First-principles data

When tricarbonyl(trimethylenemethane)ruthenium adsorbed on a full inhibitor layer of p-toluidine (bound by toluidine → C7H8N* + ½ H2; 1.9 per nm²), less one molecule per cell, on clean (0001) surface of ruthenium (A = 1.57 nm² per cell) is calculated with r2SCAN+rVV10, the shortest carbon–ruthenium distance, from the molecule to the surface is 2.13 Å, the shortest Ru–Ru distance between the molecule and the surface is 2.57 Å, the Ru height of the precursor above the pristine layer's top heavy atom is -0.8 Å and the net charge of the adsorbed molecule by Bader charge analysis is -1.46 e.